Computed values

HSE06+BSE predicts that F$_{6}$GeLiRb [No. 149] (+2% biaxial strain in the (11-20) plane) has a median of the optical transition energies of 13.88 eV.
r²SCAN predicts that AuCs$_{5}$O$_{2}$Te [No. 123] has a median of the optical transition energies of 6.072 eV.